Calculated properties

When P42/nmc tetragonal Hf$_{0.5}$Zr$_{0.5}$O$_2$ containing 3.12% gallium and 3.12% tantalum on the metal sites (fully relaxed Hf$_{15}$Zr$_{15}$GaTaO$_{64}$ supercell, one special quasi-random structure) is calculated with r2SCAN (remark: the same calculation in r2SCAN+rVV10 missed its lab check), the one third of the trace of the static dielectric tensor at fixed strain is 66.9, the smallest principal component of the clamped static dielectric tensor is 17.9, the median principal value of the static relative permittivity tensor, constant strain is 66.7 and the maximum principal value of the clamped static dielectric tensor (constant strain) is 116.1. We ran r2SCAN+rVV10 on Hf$_{0.5}$Zr$_{0.5}$O$_2$:V,N (P21/c monoclinic) with 6.25% cation-site V and 3.12% anion-site N (fully relaxed Hf$_{15}$Zr$_{15}$V$_2$O$_{62}$N$_2$ supercell, one special quasi-random structure) and found that its one third of the trace of the static dielectric tensor at fixed strain is 19.4, its smallest principal component of the clamped static dielectric tensor is 16.4, its median principal value of the static relative permittivity tensor, constant strain is 20.8 and its maximum principal value of the clamped static dielectric tensor (constant strain) is 21.0. When (Al, F) co-doped rutile TiO$_2$ with 1 Al replacing Ti and 1 F replacing O in 8 formula units (lowest-energy ordering found, (110) film commensurate with its IrO$_2$ substrate, monoclinic Cm, ideal rutile axes chosen so that a ≤ b, single domain, mechanically clamped response at 0 K) is calculated with LDA (remark: the same calculation in r2SCAN+rVV10 missed its lab check; the cell is polar, so this may be a frozen ferroelectric's response; undoped rutile TiO2 comes out much too soft), the directionally averaged static relative permittivity ε$_r$ is 64.9, the static out-of-plane permittivity is 83.8, the static ε$_r$ (E ∥ a) is 73.1, the static dielectric constant along b is 73.1 and the static permittivity parallel to the c axis is 48.7. When the P21/c monoclinic phase of ZrO$_2$ with Gd dopants at 6.25% of cation sites and charge-neutralizing O vacancies at 1.56% of sites (epitaxially strained to the (001) plane of the polar phase at +2% biaxial strain, in its own lowest-energy orientation, single Zr$_{30}$Gd$_2$O$_{63}$ SQS) is calculated with r2SCAN+rVV10 (remark: not checked against measurements), the one third of the trace of the static dielectric tensor at fixed strain is 19.4, the static permittivity normal to the film at fixed strain, with its long axis in the film's plane and its twofold axis in the film's plane is 21.7, the average high-frequency dielectric constant ε$_∞$ is 4.78, the smallest principal component of the clamped static dielectric tensor is 16.6, the median principal value of the static relative permittivity tensor, constant strain is 19.8 and the maximum principal value of the clamped static dielectric tensor (constant strain) is 21.7. We ran PBEsol on Al-doped rutile TiO$_2$ with 1 Al replacing Ti and 1 interstitial H per 8 formula units (most stable structure found, P1 symmetry, monodomain (101) film epitaxially constrained to IrO$_2$, axes referred to ideal rutile, evaluated at fixed strain and 0 K) (remark: the same calculation in r2SCAN+rVV10 missed its lab check; for one orientation of the dopants; the cell is polar, so this may be a frozen ferroelectric's response; undoped rutile TiO2 comes out much too soft) and found that its directionally averaged static relative permittivity ε$_r$ is 155, its static out-of-plane permittivity is 169, its static ε$_r$ (E ∥ a) is 183, its static dielectric constant along b is 112 and its static permittivity parallel to the c axis is 169. When polar orthorhombic (Pca21) HfO$_2$ with Be on 3.12% of the cation sites and compensating vacancies on 1.56% of the O sites (fully relaxed Hf$_{31}$BeO$_{63}$ supercell, one special quasi-random structure) is calculated with HSE06, the one third of the trace of the static dielectric tensor at fixed strain is 21.0, the ε$_{aa}$(0) at fixed strain, a being the long axis is 18.2, the static relative permittivity ε$_r$ along the b axis at constant strain is 22.5 and the clamped static relative permittivity along the polar axis c is 22.1. We ran LDA on tetragonal (P42/nmc) Hf0.5Zr0.5O2 with Gd on 6.25% of the cation sites and Ta on 6.25% of the cation sites (stress-free, one quasi-random Hf14Zr14Gd2Ta2O64 cell) (remark: the same calculation in r2SCAN+rVV10 missed its lab check; linear only in small fields) and found that its one third of the trace of the static dielectric tensor at fixed strain is 46.5, its smallest principal component of the clamped static dielectric tensor is 23.3, its median principal value of the static relative permittivity tensor, constant strain is 52.4 and its maximum principal value of the clamped static dielectric tensor (constant strain) is 63.7. When the tetragonal (P42/nmc) phase of Hf$_{0.5}$Zr$_{0.5}$O$_2$ doped with Gd on 18.8% of cation sites, with 4.69% of the O sites vacant for charge compensation (fully relaxed Hf$_{13}$Zr$_{13}$Gd$_6$O$_{61}$ supercell, one special quasi-random structure) is calculated with r2SCAN (remark: the same calculation in r2SCAN+rVV10 missed its lab check; the tetragonal cell is distorted, and is tetragonal only on average; nearer to cubic than to tetragonal), the one third of the trace of the static dielectric tensor at fixed strain is 31.7, the smallest principal component of the clamped static dielectric tensor is 27.8, the median principal value of the static relative permittivity tensor, constant strain is 30.4 and the maximum principal value of the clamped static dielectric tensor (constant strain) is 36.8. We ran r2SCAN+rVV10 on tetragonal Hf$_{0.5}$Zr$_{0.5}$O$_2$ (P42/nmc) (epitaxially strained to the (101) plane of the polar phase at -1% biaxial strain, in its own lowest-energy orientation, single Hf$_{16}$Zr$_{16}$O$_{64}$ SQS) (remark: this method missed its lab check) and found that its one third of the trace of the static dielectric tensor at fixed strain is 49.6, its static relative permittivity perpendicular to the film plane, strain held fixed, 4-fold axis inclined about 45° to the normal is 45.9, its smallest principal component of the clamped static dielectric tensor is 17.5, its median principal value of the static relative permittivity tensor, constant strain is 61.0 and its maximum principal value of the clamped static dielectric tensor (constant strain) is 70.3. We ran PBEsol on tetragonal (P42/nmc) HfO$_2$ doped with 6.25 at.% Si (cation basis) (epitaxially strained to the (001) plane of the polar phase at -1% biaxial strain, in its own lowest-energy orientation, single Hf$_{30}$Si$_2$O$_{64}$ SQS) (remark: the same calculation in r2SCAN+rVV10 missed its lab check; the tetragonal cell is distorted, and is tetragonal only on average) and found that its one third of the trace of the static dielectric tensor at fixed strain is 33.1, its static permittivity normal to the film at fixed strain, with its fourfold axis in the film's plane is 34.9, its smallest principal component of the clamped static dielectric tensor is 19.9, its median principal value of the static relative permittivity tensor, constant strain is 34.8 and its maximum principal value of the clamped static dielectric tensor (constant strain) is 44.6. When perovskite PbTiO3 ((001) film at +2% biaxial strain, space group Amm2, pseudocubic axes a ≤ b, single domain at 0 K and fixed strain) is calculated with r2SCAN+rVV10 with PBEsol's Born charges and ε∞ (remark: this method missed its lab check; the cell is polar, so this may be a frozen ferroelectric's response), the directionally averaged static relative permittivity ε$_r$ is 170, the static out-of-plane permittivity is 123, the static ε$_r$ (E ∥ a) is 193, the static dielectric constant along b is 194 and the static permittivity parallel to the c axis is 123. When the tetragonal (P42/nmc) phase of Hf$_{0.5}$Zr$_{0.5}$O$_2$ doped with La on 12.5% of cation sites, with 3.12% of the O sites vacant for charge compensation (epitaxially strained to the (001) plane of the polar phase at -2% biaxial strain, in its own lowest-energy orientation, single Hf$_{14}$Zr$_{14}$La$_4$O$_{62}$ SQS) is calculated with r2SCAN (remark: the same calculation in r2SCAN+rVV10 missed its lab check; the tetragonal cell is distorted, and is tetragonal only on average), the one third of the trace of the static dielectric tensor at fixed strain is 33.1, the static relative permittivity perpendicular to the film (constant strain, fourfold axis normal to the film) is 29.6, the smallest principal component of the clamped static dielectric tensor is 27.8, the median principal value of the static relative permittivity tensor, constant strain is 33.4 and the maximum principal value of the clamped static dielectric tensor (constant strain) is 38.2.